crystal & symmetry & system & method & longest center-to-vertex distance in the Ba coordination polyhedron [Å] & volumetric change [%] \\
\hline
BaCaGa4O8 & Imm2 & at 15 GPa & DFT-r2SCAN & 2.866 & -11.43 \\